First-principles data

compound; symmetry; system; functional; remark; result
NaLiMg2V2O8; Amm2; -; PBE; -; "mass per unit volume 3.117 g cm⁻³; average distance from each atom to its closest neighbor 1.825 Å; cell parameter a 6.591 Å; b-axis length 5.680 Å; unit cell dimension c 8.777 Å; average distance from Li to its 4 nearest neighbors 2.136 Å"
AgAlO2; P63/mmc; (11-20) surface, 7.2 Å film; PBEsol; -; "average distance from each atom to its closest neighbor 1.890 Å; z_max − z_min of the slab's atomic positions 5.886 Å; min. internuclear distance 1.770 Å"
WMoC (tungsten molybdenum carbide); P2_1/c; -; PBEsol; -; ΔHf -0.2 eV/atom
NaLiTa2O6 (sodium lithium tantalum oxide); Cmmm; -; MACE-MPA-0 (machine-learned potential); -; compression modulus 144 GPa
Cd3ZnTe4 (cadmium zinc telluride); Amm2; -; r²SCAN; -; mean atomic volume 34 A^3/atom
Hf2GeSi3N8; Pm; -; HSE06@PBE; -; calculated bandgap 3.4 eV
ZnSb2O6(001) surface; P4_2/mnm; film 9.3 angstroms in thickness; SevenNet-0 (machine-learned potential); -; surface energy per unit area 1.7 J/m^2
Zn2SSe; P3m1; neutral Zn vacancy (site 4 of 6), 48-atom cell, from the pure elements; LDA; doubtful: it includes the strain energy of another functional's geometry; formation enthalpy 3.7 eV